Calculations on ordered ScSe₀.₅S₀.₅ (#166) with DFT-r2SCAN yield a lattice parameter a of 3.763 angstrom, a c-axis lattice parameter of 18.61 angstrom, a ρ of 4.386 g/cm3 and an average nearest-neighbor distance ⟨d_NN⟩ of 2.618 angstrom. With DFT-HSE06, we obtain for K₂VMnF₆ (#225) (remark: without LO-TO splitting) a highest-frequency Γ mode without LO–TO splitting of 522 cm-1. Calculations on ZrNbAs (#129) with MS-PBEl (remark: doubtful: it includes the strain energy of another functional's geometry) yield a formation energy per atom of -0.9 eV per atom. Calculations on Zr₃TaN₄ (#25) with r2SCAN+SOC yield a density of electronic states g(E) within roughly 0.2 eV on either side of the Fermi level of 0.342 states/eV per atom. Calculations on Na₂ZnPbSeS₃ (#8) with DFT-r2SCAN (remark: doubtful) yield a static relative permittivity of 9. Calculations on LuZr₃In₂ (#164) with optB88-vdW yield a formation energy per atom of -0.2 eV per atom. With DFT (LDA), we obtain for InScAl₃N₅ (#160) (+2.4% uniaxial strain along [0001]) a strain energy E_s of 6.977 meV atom⁻¹ and a tension-positive uniaxial stress of 7.871 GPa. Calculations on Rh4SiP (R-3m) with optB88-vdW yield a volume of 15 Å3/atom. With DFT-PBEsol, we obtain for Ti2Cu2InGa (P-6m2) a C33 of 181.7 GPa, a C44 of 65.65 GPa, a free-carrier plasma energy averaged over all directions of 4.052 eV, an ab-plane unscreened plasma frequency of 2.580 eV, a Drude plasma energy ħω_p along the c axis of 5.995 eV and a direction-averaged ρλ of 9.943 10⁻¹⁶ Ω m². With HSEsol, we obtain for TaP2 (Immm) a volume of 16 Å3/atom. Calculations on TaIrCoAl (R3m) with DFT-HSE06 yield a formation energy per atom of -0.9 eV per atom. With HISS, we obtain for Ag4BC (P4/mmm) a frequency of the lowest Γ-point optical mode (negative values denote imaginary frequencies) of -34.09 cm-1.